First-principles data

rev-vdW-DF2//r2SCAN+rVV10 gives the reaction Mo(cht)(CO)3 → C10H7MoO3* + H* (by C-H scission; Mo(cht)(CO)3 = tricarbonyl(cycloheptatriene)molybdenum) on clean Ru(0001) surface (1.01 nm² cell) (remark: r2SCAN+rVV10 missed its lab check on barriers; the adsorbed molecule has a nearly broken bond) an E_a from the adsorbed state of 0.93 eV.
RPBE//rev-vdW-DF2 gives SiH₂I₂(ads) → SiH₂I(ads) + I(ads) on tetragonal MoSi₂(112) (Si termination, Si precoverage 16.9 nm⁻²) (1.24 nm² cell) (remark: the layer has a lower arrangement that the search missed; the surface itself rearranges; counts from the reactant's rearranged layer) an apparent activation energy relative to the gas-phase reactant of 0.64 eV and a difference in gas-referenced transition-state energy between the covered and clean surfaces (covered − clean) of 0.28 eV.
LAK ΔSCF on r2SCAN geometries gives an O atom (neighbours Ga at 1.90 Å (which has 5 O), Ga at 1.99 Å (5 O), In at 2.22 Å (6 O), In at 2.37 Å (6 O)) in amorphous mixed oxide of indium, gallium and zinc in the atomic proportions 2:3:1 (defect-free, quenched sample 2) (remark: not checked against measurements; a learned potential made the glass) a ΔBE(O 1s) relative to the O mean in the defect-free film of 0.56 eV.
r2SCAN predicts that Ti [P6₃/mmc] (in tension along [0001], other stresses relaxed) (remark: in r2SCAN the structure is unstable, or nearly so, even before it's strained) has a transverse strain ε_⊥ orthogonal to [21̄1̄0] and the load under an applied tensile strain of 15% of -4.0 %, a transverse strain ε_⊥ orthogonal to [21̄1̄0] and the load under an applied tensile strain of 17.5% of -4.8 %, a transverse strain ε_⊥ orthogonal to [21̄1̄0] and the load under an applied tensile strain of 20% of -5.5 %, a transverse strain ε_⊥ orthogonal to [21̄1̄0] and the load under an applied tensile strain of 22.5% of -6.1 %, a transverse strain ε_⊥ orthogonal to [21̄1̄0] and the load under an applied tensile strain of 25% of -6.5 % and a transverse strain ε_⊥ orthogonal to [21̄1̄0] and the load under an applied tensile strain of 27.5% of -6.9 %.
r2SCAN+rVV10 predicts that one H2 molecule in amorphous MgSiO3 (at one cell's bottleneck, in a ring of 3 Mg, 3 Si and 6 O atoms, centred 1.1 Å from the nearest atom of the undisturbed glass, closest contact H to O 1.69 Å) (remark: a learned potential made the glass; bonds of the glass change) has a jump length across the barrier of 3.0 Å, a largest shift in position of a glass atom from before to after the hop of 0.9 Å, a single-jump E_a from the less stable side (coarser settings) of 0.01 eV and a single-hop migration barrier from the deeper site (coarser settings) of 0.76 eV.
r2SCAN predicts that Rh_i in amorphous Mo₂C (relaxed from the largest voids, mean over sites) (remark: a learned potential made the glass) has a net atomic charge of Rh at its resting site from Bader analysis of -0.56 e, a Bader volume of Rh at its equilibrium site of 15.8 Å3, an atomic magnetic moment of Rh at a local energy minimum of 0.0 μ_B and a shortest interatomic distance from Rh after relaxation of 2.15 Å.
HSE06 gives V_O in a TiN(001)/a-ZrO₂/TiN(001) stack (2.0 Å from the electrode's outer plane at interface 1, at a site bonded to 1 Ti + 3 Zr, 8.6×10¹³ per cm²) (remark: one site in one model; the oxide holds a little charge at the Fermi level; only its sign was checked against measurements) a change in electron barrier height, ΔΦ_B,n (positive = higher EWF) of -0.12 eV.
r2SCAN gives an O atom (bonded to 2 In, 1 Ga and 1 Zn; 2.78 Å from the defect) at an O vacancy holding one H (charge +1; as H on metal; the missing O was bonded to 1 Ga and 3 Zn; nearest metals Ga at 1.7 Å, Zn at 1.9 Å, Zn at 2.5 Å, Zn at 2.6 Å and Zn at 3.2 Å) in amorphous In-Ga-Zn oxide (In:Ga:Zn = 1:1:4) (remark: not checked against measurements; a learned potential made the glass; includes a lasting rearrangement of the glass; without the cell's charged background, about 0.2 eV higher per unit of positive charge; with the core hole its sign may differ) an O 1s binding energy shift in the initial-state approximation, relative to the O mean in the pristine film of 0.09 eV and an O 1s binding energy shift in the initial-state approximation, relative to the same atom without the defect of -0.52 eV.
ωB97X-D3(BJ) predicts that the formation of WO(SiCl₃)Cl₃ from WOCl₄ and SiCl₂ via gas-phase insertion has a distance in the product between the formerly bonded W and Cl atoms of 3.91 Å, a Mayer bond order (MBO) of the cleaved W–Cl bond in the product of 0.03, a length of the new tungsten–silicon bond in the reaction product of 2.57 Å, a Mayer bond order of the new W-Si bond in the product of 0.83, a length of the new silicon–chlorine bond in the reaction product of 2.03 Å and a Mayer bond order of the new Si-Cl bond in the product of 1.22.
r2SCAN+rVV10 predicts that an inhibitor layer of butyl(dimethylamino)dimethylsilane (bound by SiMe2(nBu)(NMe2) + H* → SiC6H15* + C2H7N) on amorphous SiO₂ with 4.1×10¹⁴ OH/cm² (1.45 nm² cell, 0.7 molecules per nm²) (remark: one patch of a glass that a learned potential made; the slab has a lower form) has an energy of the highest occupied electronic state of the slab with respect to the vacuum level of -7.10 eV and a lowest unoccupied level of the slab relative to vacuum of -1.60 eV.
r2SCAN+rVV10 gives the etch step (*Ge)2(*SiF)SiF + HF(g) → (*Ge)2SiF2 + *SiHF (HF breaking the Si-Si dimer bond; Ge in place of two of the site's Si neighbours) on (2×1)-reconstructed Si(100) carrying one F on every dimer atom (1.18 nm² cell) a new Si–F bond length in the product of 1.59 Å and a new Si–H bond length in the product of 1.48 Å.
PBE0-D3(BJ)//ωB97X-D3(BJ) predicts that the reaction SiOF(g) → SiF(g) + O(g) (remark: not checked against measurements) has an energy required to break the bond at T = 0 K of 5.55 eV.
r2SCAN+SOC gives B19 WIr [Pmma] (r2SCAN structure, axes b < a < c) a ρλ along the a axis at constant λ of 8.80 ×10⁻¹⁶ Ω m², a ρλ along the b axis at constant λ of 7.20 ×10⁻¹⁶ Ω m², a c-axis ρ₀λ figure of merit in the constant-mean-free-path approximation of 9.86 ×10⁻¹⁶ Ω m² and a product of bulk resistivity and electron mean free path ρ_0λ (constant λ, conductivity averaged over directions) of 8.47 ×10⁻¹⁶ Ω m².
B2GP-PLYP-D3(BJ)//ωB97X-D3(BJ) gives the electron-impact fragmentation of IrOF₄ gas into the cation IrOF₃⁺ and the atomic anion F⁻ (remark: not checked against measurements) a thermochemical reaction threshold ΔE(0 K) of 10.71 eV.
ωB97M-V predicts that the gas-phase reaction PH2Br → PH + HBr (remark: not checked against measurements; the products need a change of spin) has an enthalpy of activation at 298 K (one step) of 289.8 kJ mol⁻¹, a one-step free-energy barrier, ΔG‡, at T = 298 K and p = 1 bar of 285 kJ mol⁻¹, a one-step free-energy barrier, ΔG‡, at T = 500 K and p = 1 bar of 281 kJ mol⁻¹, a one-step free-energy barrier, ΔG‡, at T = 700 K and p = 1 bar of 278 kJ mol⁻¹ and an entropy change from reactants to transition state at 298 K and 1 bar, one step of 17 J/(mol K).
RPBE//r2SCAN+rVV10 gives the reaction HCl(g) → HCl(surface, split or whole) on HCl-treated bixbyite Y₂O₃(111) (bare before treatment, 4.6 HCl/nm² adsorbed) (1.94 nm² cell) (remark: not checked against measurements; a rebuilt layer, which a real surface needn't reach) an integral reaction energy at this coverage, averaged from zero coverage of -1.71 eV and an average reaction energy from 3.1 per nm² to this coverage of -1.08 eV.
B2GP-PLYP-D3(BJ)//ωB97X-D3(BJ) predicts that the process CrBr(g) + e⁻ → Cr⁺(g) + Br(g) + 2e⁻ (remark: not checked against measurements; includes a large, rough spin-orbit shift) has a thermochemical reaction threshold ΔE(0 K) of 10.09 eV.
B2GP-PLYP-D3(BJ)//ωB97X-D3(BJ) gives the gas-phase dissociation MnO2 → MnO + O (remark: not checked against measurements; spin-contaminated) an energy required to break the bond at T = 0 K of 4.30 eV.
r2SCAN + T-matrix and Boltzmann transport predicts that C on Si's site in zinc-blende GeSi [F-43m] (ordered model, neutral, 1e20 defects/cm³) (remark: this method missed its lab check; the real, disordered material conducts heat much less well) has a κ_L (300 K, defect mass perturbation only) of 121 W/mK and a κ_lat at room temperature with the defect modeled as a pure force-constant perturbation of 92.7 W/mK.
optB88-vdW//rev-vdW-DF2 gives the bond-breaking step HCO* → CH* + O* on carbon-precovered rhodium (111), 4.0 C nm⁻² (1.01 nm² cell) (remark: the same calculation in rev-vdW-DF2 missed its lab check on clean surfaces' barriers; the layer rearranges into a higher form than its reference, and a lower one may exist) an activation barrier relative to the adsorbed reactant of 1.57 eV, an activation energy of the reverse reaction from the separately adsorbed products of 1.54 eV and a difference in gas-referenced transition-state energy between the covered and clean surfaces (covered − clean) of 0.46 eV.
r2SCAN predicts that a Zn atom (bonded to 4 O; 3.32 Å from the defect) at an O vacancy (charge +2; the missing O was bonded to 1 In and 4 Zn; nearest metals Zn at 2.0 Å, Zn at 2.0 Å, In at 2.3 Å, Zn at 2.8 Å and Zn at 2.9 Å) in amorphous In-Zn oxide (In:Zn = 1:3) (remark: such values missed their lab check; a learned potential made the glass) has a ⁶⁷Zn quadrupolar coupling constant C_Q of -14.8 MHz and an asymmetry parameter η of the electric field gradient tensor of 0.87.
PBEsol on r2SCAN geometries predicts that an extra Ti atom in amorphous WSi2 (relaxed from the largest voids, mean over sites) (remark: the same calculation in r2SCAN missed its lab check; a learned potential made the glass; single hops understate the barrier to diffusion) has a lowest hopping barrier (single jump) of 1.37 eV and an E_sol(TS) of the lowest-barrier hop, ref. bulk Ti of 0.04 eV.
r2SCAN-D4//ωB97X-D3(BJ) gives the gas-phase dissociation AsH2(NHtBu) → AsH(NHtBu) + H (remark: not checked against measurements) an energy required to break the bond at T = 0 K of 2.73 eV.
scalar-relativistic CCSD(T) gives an isolated neutral Ba–Pb atom pair (lowest electronic state found, relative to the separate atoms) (remark: not checked against measurements; lacks spin-orbit coupling, which matters here) a pair interaction energy at an interatomic distance of 1.2 Å of 172.6 eV, a pair interaction energy at an interatomic distance of 1.3 Å of 118.0 eV, a pair interaction energy at an interatomic distance of 1.4 Å of 81.92 eV, a pair interaction energy at an interatomic distance of 1.5 Å of 57.43 eV, a pair interaction energy at an interatomic distance of 1.6 Å of 40.42 eV and a pair interaction energy at an interatomic distance of 1.8 Å of 19.90 eV.